Ag3AsSe3 [R3c] was studied in r2SCAN, where its band centre from the valence band top (filled shells, Se 4p) equals -3.45 eV.
Au2InSbSe4 [P1] was studied in r²SCAN+rVV10, where its band centre from the valence band top (filled shells, Sb 5s) equals -8.56 eV, its electrons per atom (filled shells, Sb 5p) equals 2.5, its electrons per atom (filled shells, Se 4p) equals 4.5 and its band centre from the valence band top (filled shells, Se 4p) equals -2.94 eV.
SrYCuTe3 [Cmcm] was studied in r²SCAN+rVV10, where its band centre from the valence band top (filled shells, Te 5p) equals -2.67 eV.
CsPa2Cl8 [P-1] was studied in r²SCAN+rVV10, where its band centre from the valence band top (filled shells, Cl 3p) equals -5.07 eV.